First-principles data

[HSE06@PBE] β-Ga2O3 (space group C2/m), +2% uniaxial strain along [010], other dimensions held: calculated band gap = 3.4 eV; vs measured: unstrained Ga2O3 (β, C2/m): band gap 4.85 eV (approximate)